Calculated properties

[PBEsol] Na2BaO2 (space group P-3m1): me* = 0.35 mₑ
[HSEsol+SOC] Cd4S3Te (space group Cm, no. 8): me* = 0.14 mₑ
[rVV10] Sn2Pd2Se5S (space group Cm, no. 8): me* = 0.31 mₑ
[PBEsol] Hg2BeTe3 (space group Cmc2_1, no. 36): me* = 0.05 mₑ
[TM] AuCaBaP (space group F-43m, no. 216): me* = 0.15 mₑ
[HSE06+D3(BJ)] Al4TeS3 (space group Cm, no. 8) (remark: doubtful): me* = 0.52 mₑ
[r2SCAN+rVV10] ZnSeO4 (space group I4_1/a, no. 88): me* = 0.34 mₑ
[PBEsol] SnCoCl2F4 (space group P-1, no. 2) (remark: doubtful: the gap is so narrow that the bands may be inverted): me* = 9.01 mₑ
[rSCAN] Al2GaP2As (space group I-4m2, no. 119) (remark: doubtful): me* = 0.34 mₑ
[HSE06] MgCaS2 (space group P4/mmm, no. 123): me* = 0.33 mₑ
[r2SCAN+D3(BJ)] Cu4LiNaK2Se4 (space group C2/m, no. 12): me* = 0.13 mₑ
[EV93] Ag2ZnSiS2Se2 (space group Fmm2): me* = 0.20 mₑ